Relaxed structures from a DFT study of an O vacancy in a stack of monoclinic HfO2(010) between Mo(110) electrodes

They can include metastable forms and reference structures, such as a clean host or a free molecule. Learned potentials proposed many of the starting structures, and made any amorphous part.

A periodic cell (Hf56Mo75O111), relaxed in r2SCAN:
242
Lattice="10.59 0 0 -1.6816 10.0883 0 0.6864 0.2743 29.7696" pbc="T T T"
Mo 3.661 1.611 -0.003
Mo 1.24 3.595 0.025
Mo 6.808 7.621 0.019
Mo 9.139 2.898 0.062
Mo 1.398 6.316 0.114
Mo 1.691 8.9 0.067
Mo 9 0.207 0.168
Mo 6.685 5.013 0.158
Mo 4.956 0.586 2.136
Mo 7.61 1.237 2.17
Mo -0.203 1.92 2.237
Mo 2.459 2.597 2.196
Mo 5.164 3.267 2.155
Mo 7.914 3.959 2.185
Mo -0.032 4.603 2.202
Mo 2.731 5.296 2.151
Mo 5.4 5.942 2.183
Mo 8.155 6.68 2.208
Mo 0.253 7.265 2.2
Mo 3.017 7.986 2.154
Mo 5.7 8.651 2.171
Mo 8.441 9.341 2.206
Mo 0.543 9.995 2.18
Mo 8.862 0.241 4.416
Mo 0.989 0.914 4.401
Mo 3.7 1.594 4.373
Mo 6.412 2.27 4.375
Mo 9.111 2.935 4.411
Mo 1.244 3.606 4.393
Mo 3.951 4.283 4.373
Mo 6.659 4.963 4.405
Mo 9.376 5.617 4.429
Mo 1.49 6.277 4.382
Mo 4.214 6.97 4.382
Mo 6.932 7.639 4.385
Mo -0.956 8.316 4.436
Mo 1.763 8.982 4.363
Mo 4.466 9.659 4.397
Mo 2.958 7.952 6.537
Mo 4.936 0.553 6.578
Mo 7.648 1.261 6.586
Mo 10.349 1.911 6.631
Mo 2.516 2.613 6.574
Mo 5.192 3.276 6.594
Mo 7.896 3.952 6.637
Mo 0.012 4.622 6.621
Mo 2.71 5.285 6.578
Mo 5.454 5.978 6.612
Mo 0.283 7.324 6.608
Mo 5.684 8.648 6.639
Mo 8.396 9.315 6.643
Mo 0.544 10.019 6.608
Mo 8.118 6.628 6.692
Mo 1.093 0.918 8.691
Mo 6.353 2.247 8.683
Mo 9.156 2.864 8.743
Mo 4.024 7.029 8.653
Mo 1.771 8.958 8.701
Mo 8.762 0.199 8.81
Mo 3.793 1.668 8.844
Mo 1.375 3.545 8.76
Mo 3.917 4.341 8.807
Mo 9.494 5.611 8.762
Mo -0.946 8.324 8.81
Mo 4.535 9.709 8.777
Mo 6.44 5.036 8.89
Mo 1.403 6.176 8.939
Mo 7.015 7.634 8.928
O 3.472 8.566 10.266
O 6.802 3.487 10.375
O 9.403 4.216 10.376
O 0.453 9.173 10.388
O 9.041 1.479 10.527
O 6.711 6.27 10.677
O 3.57 1.437 10.839
O 1.455 6.46 10.991
Hf 0.01 2.654 11.307
Hf 5.021 7.428 11.257
Hf 5.218 2.548 11.403
Hf -0.315 7.415 11.393
Hf 2.661 4.921 11.61
Hf 7.894 4.758 11.724
Hf 2.092 9.735 11.743
Hf 7.444 9.905 11.777
O 0.252 0.845 12.283
O 5.524 0.751 12.301
O 4.423 5.865 12.319
O 9.636 5.848 12.44
O 1.337 3.543 12.638
O 6.03 8.534 12.667
O 3.968 3.473 12.812
O 8.663 8.48 12.783
O 9.257 3.406 12.859
O 6.591 3.475 12.858
O 3.356 8.424 12.941
O 0.73 8.459 12.863
O 8.124 0.844 13.224
O 2.872 0.78 13.29
O 7.135 5.884 13.278
O 1.973 5.792 13.432
Hf 0.139 4.864 13.893
Hf 5.38 4.872 13.902
Hf 4.693 9.84 13.876
Hf -0.56 9.874 13.867
Hf 2.753 2.576 14.313
Hf 8.031 2.579 14.334
Hf 7.291 7.617 14.31
Hf 2.015 7.596 14.367
O 6.28 1.519 14.94
O 0.988 1.568 14.892
O 5.425 6.644 14.922
O 0.161 6.589 14.973
O 8.696 9.014 15.327
O 4.129 3.974 15.356
O 9.512 3.983 15.371
O 3.404 9.026 15.414
O 6.061 9.009 15.404
O 6.803 3.982 15.466
O 0.74 9.012 15.465
O 8.943 1.55 15.835
O 8.112 6.587 15.842
O 3.642 1.561 15.855
O 2.817 6.594 15.939
Hf 0.146 2.588 16.454
Hf 5.414 2.575 16.479
Hf -0.696 7.637 16.486
Hf 4.6 7.621 16.508
Hf 2.845 4.815 16.937
Hf 8.136 4.833 16.921
Hf 2.02 9.883 16.918
Hf 7.317 9.891 16.895
O 10.778 0.815 17.506
O 4.642 5.847 17.537
O 5.462 0.842 17.557
O 9.898 5.883 17.557
O 1.425 3.475 17.894
O 5.885 8.5 17.946
O 6.719 3.439 17.961
O 9.37 3.446 18.024
O 0.595 8.49 17.965
O 8.525 8.492 18.018
O 4.076 3.44 18.052
O 3.242 8.499 18.065
O 8.113 0.824 18.434
O 7.262 5.873 18.442
O 2.823 0.829 18.451
O 1.984 5.868 18.476
Hf 5.503 4.835 19.083
Hf 0.203 4.853 19.066
Hf -0.635 9.888 19.059
Hf 4.66 9.886 19.08
Hf 2.79 2.576 19.519
Hf 8.091 2.583 19.494
Hf 1.944 7.627 19.52
Hf 7.237 7.627 19.499
O 1.015 1.563 20.103
O 0.17 6.603 20.133
O 5.462 6.598 20.138
O 6.322 1.546 20.15
O 9.507 3.983 20.524
O 8.659 9.015 20.515
O 1.574 3.979 20.621
O 4.219 3.977 20.569
O 6.867 3.975 20.626
O 0.715 9.024 20.635
O 3.369 9.022 20.565
O 6.011 9.009 20.637
O 8.978 1.548 21.009
O 8.109 6.593 21.031
O 3.66 1.564 21.057
O 2.815 6.598 21.07
Hf 0.153 2.602 21.652
Hf 5.455 2.592 21.67
Hf -0.719 7.639 21.658
Hf 4.586 7.617 21.687
Hf 2.875 4.846 22.122
Hf 8.153 4.839 22.095
Hf 2.007 9.879 22.101
Hf 7.298 9.887 22.074
O 5.462 0.841 22.735
O 10.774 0.819 22.674
O 4.654 5.859 22.743
O 9.932 5.863 22.692
O 6.762 3.442 23.133
O 9.396 3.424 23.138
O 1.478 3.475 23.13
O 0.554 8.514 23.146
O 3.2 8.495 23.24
O 5.838 8.489 23.175
O 8.489 8.48 23.172
O 4.122 3.457 23.264
O 8.108 0.79 23.612
O 2.889 0.788 23.689
O 2.031 5.889 23.694
O 7.298 5.875 23.676
Hf 0.22 4.878 24.231
Hf -0.701 9.903 24.243
Hf 5.544 4.827 24.298
Hf 4.598 9.9 24.266
Hf 2.857 2.566 24.687
Hf 8.178 2.556 24.656
Hf 1.857 7.662 24.714
Hf 7.191 7.659 24.688
O 1.082 1.605 25.166
O 0.096 6.646 25.247
O 6.422 1.503 25.364
O 5.414 6.593 25.355
O 9.536 4.002 25.573
O 8.528 9.069 25.643
O 6.945 3.89 25.785
O 4.322 4.034 25.839
O 3.237 9.063 25.775
O 1.63 3.935 25.9
O 0.567 8.986 25.874
O 5.881 8.988 25.891
O 9.252 1.493 26.092
O 3.886 1.675 26.245
O 2.696 6.656 26.337
O 7.999 6.687 26.308
Hf 4.454 7.665 26.806
Hf 0.352 2.564 26.893
Hf 9.739 7.69 26.87
Hf 5.7 2.565 26.992
Hf 8.302 4.832 27.161
Hf 2.975 4.855 27.202
Hf 1.57 10.144 27.236
Hf 7.004 10.06 27.22
O 1.511 1.026 27.605
O 10.051 5.832 27.63
O 7.217 1.324 27.917
O 9.353 3.263 27.926
O 4.548 5.995 28.058
O 6.659 4.103 28.292
O 8.525 9.062 28.306
O 4.966 0.344 28.389
Mo 1.717 1.289 29.638
Mo 10.067 6.017 29.623
Mo 5.046 9.989 29.56
Mo 4.581 4.486 29.665
Mo 4.995 7.297 29.714
Mo -0.278 8.579 29.704
Mo 7.182 2.496 29.757

A periodic cell (Hf56Mo75O111), relaxed in HSE06:
242
Lattice="10.59 0 0 -1.6816 10.0883 0 0.6864 0.2743 29.7696" pbc="T T T"
Mo 3.653 1.613 0.021
Mo 6.477 2.222 0.009
Mo 9.132 2.869 0.073
Mo 1.242 3.572 0.072
Mo 6.807 7.628 0.051
Mo 1.677 8.888 0.115
Mo 9.003 0.204 0.195
Mo 6.682 4.997 0.18
Mo 1.372 6.324 0.163
Mo 4.953 0.574 2.151
Mo 7.599 1.227 2.177
Mo 2.458 2.576 2.212
Mo 5.157 3.255 2.163
Mo 7.912 3.952 2.18
Mo -0.038 4.583 2.213
Mo 2.725 5.286 2.17
Mo 5.396 5.928 2.187
Mo 8.152 6.674 2.222
Mo 0.244 7.242 2.218
Mo 3.019 7.972 2.165
Mo 5.701 8.641 2.185
Mo 8.431 9.336 2.217
Mo 0.538 9.979 2.191
Mo -0.209 1.907 2.252
Mo 8.859 0.226 4.421
Mo 0.99 0.902 4.397
Mo 3.697 1.582 4.375
Mo 6.416 2.259 4.374
Mo 9.105 2.916 4.41
Mo 1.242 3.593 4.396
Mo 3.946 4.267 4.37
Mo 6.656 4.947 4.398
Mo 9.371 5.595 4.425
Mo 1.491 6.26 4.383
Mo 4.214 6.957 4.38
Mo 6.93 7.626 4.376
Mo -0.955 8.307 4.442
Mo 1.76 8.967 4.358
Mo 4.465 9.645 4.399
Mo 2.957 7.933 6.525
Mo 4.944 0.537 6.564
Mo 7.645 1.244 6.58
Mo 10.348 1.895 6.622
Mo 2.518 2.598 6.568
Mo 5.195 3.255 6.585
Mo 7.901 3.931 6.622
Mo 0.014 4.607 6.602
Mo 2.712 5.273 6.563
Mo 5.46 5.96 6.593
Mo 0.285 7.31 6.592
Mo 5.682 8.631 6.625
Mo 8.401 9.307 6.631
Mo 0.549 10.011 6.607
Mo 8.122 6.606 6.677
Mo 4.017 7.02 8.623
Mo 1.128 0.884 8.682
Mo 6.337 2.242 8.66
Mo 9.169 2.846 8.711
Mo 1.382 3.517 8.714
Mo 9.505 5.589 8.723
Mo 1.783 8.936 8.69
Mo 4.522 9.683 8.74
Mo 8.765 0.184 8.766
Mo 3.81 1.662 8.829
Mo 3.921 4.344 8.768
Mo -0.928 8.289 8.758
Mo 6.433 5.017 8.866
Mo 1.401 6.161 8.906
Mo 7.018 7.616 8.87
O 3.485 8.523 10.222
O 6.798 3.49 10.343
O 9.389 4.203 10.34
O 0.415 9.201 10.324
O 9.056 1.471 10.478
O 6.728 6.253 10.62
O 3.568 1.463 10.815
O 1.443 6.458 10.947
Hf 5.072 7.404 11.192
Hf 0.005 2.663 11.272
Hf 5.214 2.565 11.377
Hf -0.305 7.416 11.352
Hf 2.664 4.941 11.584
Hf 7.897 4.757 11.7
Hf 2.086 9.763 11.715
Hf 7.423 9.922 11.76
O 5.502 0.773 12.289
O 0.218 0.868 12.281
O 4.416 5.896 12.305
O 9.627 5.865 12.407
O 1.323 3.57 12.6
O 6.003 8.543 12.642
O 9.246 3.424 12.837
O 3.961 3.498 12.795
O 6.585 3.493 12.836
O 0.709 8.479 12.822
O 8.636 8.51 12.773
O 3.307 8.481 12.946
O 8.101 0.856 13.199
O 7.116 5.903 13.238
O 2.847 0.796 13.255
O 1.949 5.817 13.393
Hf -0.573 9.886 13.846
Hf 0.134 4.877 13.869
Hf 5.377 4.887 13.883
Hf 4.676 9.85 13.859
Hf 2.754 2.582 14.3
Hf 8.026 2.584 14.321
Hf 7.281 7.624 14.294
Hf 1.999 7.61 14.351
O 6.286 1.525 14.936
O 0.998 1.575 14.889
O 5.436 6.645 14.924
O 0.158 6.595 14.96
O 4.134 3.976 15.345
O 8.692 9.016 15.321
O 9.512 3.984 15.356
O 0.736 9.016 15.448
O 3.402 9.027 15.416
O 6.056 9.012 15.388
O 6.806 3.982 15.452
O 3.651 1.565 15.833
O 8.952 1.554 15.815
O 8.119 6.591 15.819
O 2.825 6.595 15.909
Hf 0.142 2.594 16.445
Hf 5.41 2.581 16.471
Hf -0.703 7.642 16.475
Hf 4.594 7.626 16.499
Hf 2.844 4.826 16.927
Hf 8.135 4.843 16.911
Hf 2.018 9.891 16.91
Hf 7.313 9.9 16.885
O 10.76 0.829 17.513
O 4.622 5.86 17.546
O 5.445 0.854 17.562
O 9.883 5.894 17.559
O 1.419 3.489 17.89
O 5.88 8.513 17.94
O 4.071 3.454 18.047
O 6.714 3.454 17.955
O 9.364 3.461 18.017
O 0.589 8.504 17.957
O 8.52 8.506 18.012
O 3.235 8.513 18.062
O 2.808 0.84 18.437
O 8.098 0.834 18.419
O 7.247 5.884 18.427
O 1.969 5.879 18.459
Hf 5.503 4.844 19.081
Hf 0.202 4.861 19.062
Hf -0.635 9.897 19.055
Hf 4.66 9.894 19.077
Hf 2.792 2.579 19.52
Hf 8.09 2.586 19.492
Hf 1.944 7.63 19.52
Hf 7.237 7.63 19.499
O 1.031 1.563 20.117
O 0.184 6.603 20.144
O 6.336 1.547 20.161
O 5.477 6.598 20.15
O 9.513 3.98 20.525
O 8.665 9.012 20.517
O 1.579 3.976 20.624
O 4.225 3.974 20.572
O 6.871 3.973 20.627
O 0.721 9.021 20.638
O 3.376 9.018 20.568
O 6.017 9.008 20.638
O 8.992 1.549 21.002
O 3.679 1.562 21.048
O 8.126 6.592 21.023
O 2.831 6.597 21.062
Hf 0.154 2.604 21.657
Hf 5.457 2.591 21.676
Hf -0.716 7.641 21.664
Hf 4.589 7.619 21.693
Hf 8.157 4.845 22.099
Hf 2.88 4.851 22.128
Hf 2.013 9.883 22.107
Hf 7.303 9.894 22.078
O 10.765 0.827 22.693
O 9.922 5.872 22.713
O 5.456 0.848 22.756
O 4.645 5.866 22.759
O 9.397 3.435 23.144
O 1.478 3.485 23.142
O 6.763 3.452 23.142
O 0.558 8.52 23.157
O 3.203 8.507 23.246
O 5.84 8.5 23.186
O 8.492 8.491 23.178
O 4.122 3.467 23.275
O 8.107 0.797 23.616
O 2.879 0.796 23.683
O 2.02 5.897 23.691
O 7.288 5.883 23.671
Hf 0.224 4.882 24.241
Hf 5.551 4.831 24.307
Hf -0.693 9.905 24.254
Hf 4.608 9.905 24.281
Hf 2.864 2.562 24.704
Hf 8.187 2.555 24.671
Hf 1.87 7.663 24.729
Hf 7.2 7.66 24.702
O 1.098 1.599 25.191
O 0.12 6.644 25.278
O 6.449 1.502 25.391
O 5.436 6.589 25.377
O 9.551 3.99 25.586
O 8.549 9.054 25.658
O 6.956 3.891 25.794
O 3.264 9.039 25.785
O 1.648 3.919 25.926
O 4.332 4.026 25.859
O 0.587 8.99 25.892
O 5.896 8.982 25.913
O 9.254 1.488 26.123
O 3.913 1.656 26.249
O 2.731 6.636 26.333
O 8.025 6.677 26.304
Hf 4.47 7.648 26.827
Hf 0.362 2.551 26.918
Hf 9.748 7.687 26.883
Hf 5.712 2.578 27.01
Hf 2.986 4.849 27.229
Hf 8.315 4.828 27.179
Hf 6.986 10.07 27.26
Hf 1.576 10.153 27.268
O 1.522 1.019 27.636
O 10.048 5.834 27.661
O 9.379 3.274 27.948
O 7.191 1.308 27.959
O 4.546 5.984 28.096
O 6.693 4.084 28.308
O 8.512 9.089 28.355
O 4.955 0.306 28.454
Mo 10.054 6.035 29.634
Mo 5.018 9.983 29.593
Mo 1.718 1.287 29.66
Mo 4.552 4.488 29.709
Mo -0.306 8.557 29.718
Mo 4.995 7.29 29.755
